Within scalar-relativistic ωB97M-V, a neutral F atom interacting with a neutral Te atom in vacuum (lowest potential curve found, separated-atom asymptote set to zero) (remark: not checked against measurements) is found to have an interaction energy ΔE_int at 0.2 Å of 8548.2 eV, an interaction energy ΔE_int at 0.25 Å of 5263.2 eV, an interaction energy ΔE_int at 0.3 Å of 3469.6 eV, an interaction energy ΔE_int at 0.35 Å of 2418.4 eV, an interaction energy ΔE_int at 0.4 Å of 1737.4 eV and an interaction energy ΔE_int at 0.45 Å of 1260.8 eV. polar orthorhombic (Pca21) ZrO2 with Ba on 3.12% of the cation sites and compensating vacancies on 1.56% of the O sites (clamped to the polar phase's (001) plane at -2% biaxial strain, in its own lowest orientation, one quasi-random Zr31BaO63 cell) was studied in HSE06 on r²SCAN+rVV10 geometries (remark: not checked against measurements), where its calculated bandgap energy (counting any defect levels) equals 5.33 eV. An O atom (neighbours In at 2.08 Å (which has 5 O), In at 2.12 Å (5 O), In at 2.24 Å (6 O), In at 2.27 Å (6 O); 3.43 Å from the defect) at an O vacancy (charge +2; the missing O was bonded to 4 In; nearest metals In at 2.3 Å, In at 2.5 Å, In at 2.6 Å, In at 2.7 Å and Zn at 3.2 Å) in amorphous In-Zn oxide (In:Zn = 5:1) was studied in LAK ΔSCF on r²SCAN geometries (remark: not checked against measurements; a learned potential made the glass; without the cell's charged background, about 0.2 eV higher per unit of positive charge), where its O 1s binding energy relative to the average for oxygen in the defect-free film equals 0.12 eV. Within r²SCAN+rVV10, Lu_Ga substitutional defect at the 180° DW on (21-30) in wz-GaN (IDB*, kink density 1 per 2.5 cells, wall displacement via kink migration, charge 0, wall coverage one defect per 87 Å²) (remark: not checked against measurements) is found to have a migration barrier for the domain-wall step through the defect, easier direction of 0.884 eV, an activation energy for the domain wall to step through the defect (harder direction) of 0.896 eV, a ΔE_barrier for the DW to pass the defect, overall, easier direction of 1.241 eV, an overall barrier to wall passage through the defect, higher-barrier direction of 1.308 eV and a barrier to domain-wall motion in the defect-free reference, same wall area of 1.138 eV. Within HSE06 at r²SCAN's lattice, the C–C complex (C_O–C_Si) in α-quartz SiO2 (defect charge +1, C1 point symmetry) is found to have a mean C–O distance over 2 neighbors of the defect C with the shorter nearest-O distance of 1.273 Å and a d(C–O) (3rd shortest bond at the defect) of 1.336 Å. H_i diffusion in W in Im-3m, no. 229 was studied in PBEsol on rescaled r²SCAN geometries (remark: the same calculation in r2SCAN missed its lab check on activation energies), where its Em (3D diffusion, without ZPE) equals 0.21 eV and its ZPE-corrected 3D migration barrier (ZPE from r2SCAN) equals 0.17 eV. the gas-phase dissociative electron attachment e⁻ + ZnEt(nPr) → ZnEt + nPr⁻ was studied in r²SCAN-D4//ωB97X-D3(BJ) (remark: not checked against measurements), where its thermochemical onset at 0 K equals 2.82 eV. zinc blende GaN with Zn on 4.17% of the cation sites and Nb on 2.08% of the cation sites (stress-free, one quasi-random Ga45Zn2NbN48 cell) was studied in LDA (remark: not checked against measurements), where its cell parameter a equals 4.468 Å. An O atom (bonded to C, and to Ru of the surface) of intact adsorbed tBuCOOH on bare Ru(0001) (coverage 0.99 per nm²) was studied in r²SCAN ΔSCF on r²SCAN+rVV10 geometries (remark: not checked against measurements), where its core-level O 1s binding-energy shift (relative to O bonded to C in gaseous tBuCOOH, after adding the adsorbate-free surface's work function) equals -0.59 eV, its initial-state part of the O 1s shift (relative to O bonded to C in gaseous tBuCOOH, after adding the adsorbate-free surface's work function) equals 2.25 eV and its final-state (screening) part of the O 1s shift (relative to O bonded to C in gaseous tBuCOOH, after adding the adsorbate-free surface's work function) equals -2.84 eV. The initial uptake of bis(cyclopentadienyl)dihydridomolybdenum with no inhibitor on clean C54-type TiSi2(001) in comparison with amorphous SiO2 at a surface OH concentration of 4.1 per nm² (at 10 Pa precursor) was studied in transition-state theory on rev-vdW-DF2//r²SCAN+rVV10 (no better than guessing on published processes) (remark: this method missed its lab check on sticking probabilities; first steps on ideal surfaces, not a film's selectivity; one patch of a glass that a learned potential made; the slab has a lower form; this approach missed its lab check on selectivity; uptake on SiO2 may be too high; uptake on TiSi2(001) may be too high), where its log10(rate on TiSi2(001) / rate on SiO2) at 350 °C equals 6.5. the reaction H2* → 2 H* on Al-terminated θ-CuAl2(001) precovered with 15.7 Al per nm² (in-plane cell area 1.46 nm²) was studied in rev-vdW-DF2 (remark: not checked against measurements; a stray imaginary mode, so a lower structure may lie near), where its ΔrE for separately adsorbed species equals -0.11 eV. a perfect crystal of bcc Mo (uniaxial tensile strain perpendicular to (114) at 0 K, no Poisson contraction or shear, minimal cell precluding slip, positive in tension) was studied in RPBE, where its normal stress at 0% strain equals -0.2 GPa, its normal stress at 3% strain equals 11.2 GPa, its normal stress at 6% strain equals 20.2 GPa, its normal stress at 9% strain equals 27.0 GPa, its normal stress at 12% strain equals 32.0 GPa and its normal stress at 15% strain equals 35.1 GPa. Within PBE0-D3(BJ)//ωB97X-D3(BJ), gaseous CF3CHFCHF2 (name: 1,1,1,2,3,3-hexafluoropropane) is found to have a vertical ionisation energy (VIE) of 12.61 eV and an adiabatic ionisation potential (AIP) of 11.58 eV. Al incorporated on the Cd sublattice (Al_Cd) in wurtzite CdS in P63mc, no. 186 (best-case growth conditions for incorporation, μ_Al = -0.9 eV and μ_Cd = 0 eV with the elemental standard states as zero) was studied in r²SCAN+rVV10 with HSE06 band edges + a hydrogenic model with r²SCAN's band mass (remark: not checked against measurements), where its formation energy at the VBM for charge state 0 equals 0.45 eV. hydrogen interstitial (H_i) in amorphous In-Zn oxide with In:Zn = 1:3 (8-site mean, nearest metal neighbours of the hydroxyl O: 1 In, 2 Zn) was studied in HSE (remark: a learned potential made the glass; not checked against measurements), where its lowest single-step proton hopping barrier between O atoms, charge state +1 equals 0.57 eV. Within BEEF-vdW on rescaled rev-vdW-DF2 geometries, subsurface interstitial F under the Al/Sc-terminated Al3Sc(111) surface (the most weakly bound atom of an adsorbed layer of 10.3 F atoms/nm² (9 per cell), with the others left on the surface, most stable site up to 2.15 Å deep) (remark: the same calculation in rev-vdW-DF2 missed its lab check on pure metals; reference state: metastable, as a structure with a displaced host atom lies lower) is found to have a ΔE relative to on-surface F of 1.30 eV. Within LDA on r²SCAN+rVV10 geometries, a Pca2_1 ZrO2 (001) slab in vacuum (3 cation layers) (polar axis: c, supercell: 1×2, negative-to-positive face transfer: 1 O²⁻ per 53 Å²) (remark: not checked against measurements; it may have no barrier to the lower form; only metastable) is found to have a surface energy per unit area (mean of both faces) of 2.03 J/m^2, an E_rel (reference: bulk monoclinic P21/c) of 1167.7 meV per cation and a vacuum-level shift on going from the negatively to the positively polarised face of 0.63 eV. Within rev-vdW-DF2, Pt(CH2CHCH)* fragmentation yielding Pt* and CH2CHCH* on PtSi(011) with Si as the terminating layer (crystal axes b < a < c) (remark: this method missed its lab check) is found to have an Ea from the adsorbed reactant of 0.22 eV. Within GGA-PBEsol, calcium- and titanium-codoped wurtzite AlN, with 16.7% and 16.7% of cation sites occupied, respectively ((0001) film, +2% biaxial strain, one Al32Ca8Ti8N48 SQS) (remark: the same calculation in r2SCAN+rVV10 missed its lab check) is found to have a kt2 (electromechanical coupling) of 16.3 %. A Zn atom (bonded to 5 O at 1.92 to 2.30 Å) in amorphous Ga-Zn oxide (Ga:Zn = 1:2) (defect-free, quenched sample 2) was studied in HSE06 on r²SCAN geometries (remark: such values missed their lab check; a learned potential made the glass; the sign means little, as η is near 1), where its C_Q(⁶⁷Zn) equals 15.9 MHz. Within ωB97X-D3(BJ), gaseous Ga(vinyl)3 (name: trivinylgallium) is found to have a net Hirshfeld charge on the Ga atom of 0.49 e and a Hirshfeld charge on each vinyl ligand of -0.16 e. Within r²SCAN+rVV10, monoclinic (P21/c) Hf0.25Zr0.75O2 with Ce on 3.12% of the cation sites (stress-free, one quasi-random Zr24Hf7CeO64 cell) is found to have a monoclinic angle β of 99.1 degrees and a unit-cell volume per cation site of 35.08 Å^3. Within r²SCAN, interstitial Ru in wurtzite GaN in P63mc (charge +2) (remark: such values missed their lab check) is found to have a nitrogen 1s initial-state chemical shift in binding energy, referenced to the perfect lattice and averaged over the 3 atoms in the lower-valued of 2 distinct sets lying 2.2 Å from the centre of the defect of 1.28 eV, an initial-state N 1s core-level binding energy shift relative to the pristine crystal, averaged over 2 atoms at 2.2 Å from the defect center (higher value of 2 inequivalent site types at that distance) of 1.40 eV and an initial-state N 1s core-level shift ΔEB with respect to the perfect crystal for the atom at 2.3 Å from the defect centre of 1.41 eV. self-trapped holes (a peroxide at charge +2) in amorphous In-Zn oxide (In:Zn = 1:2) (on atoms within a few Å of an O site at the top of the valence band, originally bonded to Zn at 1.91 Å, Zn at 2.00 Å, In at 2.11 Å, Zn at 2.40 Å) was studied in DD-PBE0 (remark: a learned potential made the glass; not checked against measurements, and a related check on crystals missed; a single hole may be bound too weakly; one site in one model), where its effective two-electron correlation energy (U_eff) equals -0.56 eV. Within r²SCAN, an O atom (bonded to 1 In and 2 Ga; 3.86 Å from the defect) at interstitial H (charge -1; as a hydroxyl; nearest metals Ga at 2.5 Å, In at 2.7 Å, Zn at 3.0 Å, In at 3.4 Å and In at 3.5 Å) in InGaZnO4 (amorphous, quench rate = 270 K/ps) (remark: not checked against measurements; a learned potential made the glass; it may ionize in a larger cell; metals trap two of the electrons, and in HSE06 such forms are almost never as stable as charge +1; without the cell's charged background, about 0.2 eV higher per unit of positive charge; with the core hole its sign may differ) is found to have an initial-state oxygen 1s core-electron binding energy minus its mean value in the film without defects of 0.21 eV and an initial-state O 1s core-level binding energy shift relative to the same atom in the defect-free structure of 0.00 eV. Within PBEsol + transition-state theory with r²SCAN vibrations, a Zr-site vacancy (V_Zr) in Al3Zr in I4/mmm, no. 139 (ZrAl3 prototype, tI16) (remark: the same calculation in r2SCAN missed its lab check on diffusion in compounds) is found to have a log10 of the defect diffusivity in the basal plane in cm²/s at 300 °C of -30.3. the gas-phase reaction AlCl3(thf) → AlCl3 + THF (thf: tetrahydrofuran) was studied in a collision-limit estimate on r²SCAN-D4//PBE0-D3(BJ) (remark: not checked against measurements), where its maximum possible log10 k∞ at 200 °C, k∞ in s⁻¹ equals 1.5, its maximum possible log10 k∞ at 300 °C, k∞ in s⁻¹ equals 4.4 and its maximum possible log10 k∞ at 400 °C, k∞ in s⁻¹ equals 6.5. An In atom (neighbours O at 2.05, 2.10, 2.12, 2.14 and 2.18 Å; nearest metal Zn at 2.99 Å; 2.8 Å from the defect) at interstitial H (charge 0; as H on metal; nearest metals Zn at 2.0 Å, In at 2.2 Å, Zn at 2.6 Å, In at 2.8 Å and In at 3.1 Å) in amorphous mixed oxide of indium, gallium and zinc in the atomic proportions 4:1:1 was studied in LAK on r²SCAN geometries (remark: a learned potential made the glass; the structure isn't a minimum in HSE06; this form is never the stable one in HSE06), where its local s spin magnetization inside the PAW sphere equals -0.002 electrons, its l = 1 projected spin population in the atom's PAW augmentation sphere equals -0.003 electrons and its d-projected spin population within the atomic PAW sphere equals -0.001 electrons. Within LAK on r²SCAN geometries, an O atom (neighbours Zn at 1.94 Å (which has 4 O), Zn at 2.10 Å (5 O), In at 2.13 Å (4 O), In at 2.18 Å (5 O); 2.85 Å from the defect) at interstitial H (charge -1; as H on metal; nearest metals In at 1.9 Å, Zn at 1.9 Å, Zn at 3.0 Å, In at 3.1 Å and In at 3.3 Å) in amorphous mixed oxide of indium, gallium and zinc in the atomic proportions 5:1:6 (remark: such values missed their lab check; a learned potential made the glass; usually not the lowest form at this charge) is found to have a NQCC C_Q for ¹⁷O of 2.25 MHz and an EFG asymmetry parameter η of 0.13. the reaction in water of the OH⁻ anion with the silicon nitride model compound Si(NHSiH3)3-NH2 to break the Si–N bond (3 additional explicit water molecules, 1 M etchant, associative mechanism) was studied in r²SCAN-D4/SMD//B3LYP-D4 (remark: this method missed its lab check; in ωB97M-V/SMD it lies below a neighboring minimum, so is no barrier from that side), where its Gibbs free energy change from the isolated reactants to the third transition state (coupled Si-N cleavage and H transfer) at 25 °C equals 2.6 kJ mol⁻¹. Within r²SCAN-D4//ωB97X-D3(BJ), gaseous PtH2 (name: platinum dihydride) (remark: not checked against measurements) is found to have a vertical ionisation energy (VIE) of 9.17 eV, an adiabatic ionisation potential (AIP) of 9.17 eV, a vertical electron affinity (VEA) of 0.57 eV, an adiabatic electron affinity Eea of 0.95 eV and a vertical detachment energy (VDE) of the anion of 1.98 eV. antipolar orthorhombic Pbca HfO2 with cation fractions of 6.25% scandium and 6.25% tantalum (σ = 0, single SQS configuration, Hf28Sc2Ta2O64) was studied in HSE06 on r²SCAN+rVV10 geometries (remark: not checked against measurements), where its relative energy (polar Pca2_1 phase = 0) equals -11.5 meV per formula unit.